First-principles data

SCAN gives Fe1 La2 Mn1 O6 in R-3, #148 a density of states within about 0.2 eV of the Fermi energy of 0.169 states/eV per atom, a spin polarization P close to the Fermi level of -99.02 % and a largest single-site spin moment (m_max) of 3.585 μ_B.
TPSS predicts that As3 In4 N1 in Pmm2, #25 has a density of states within about 0.2 eV of the Fermi energy of 0.042 states/eV per atom.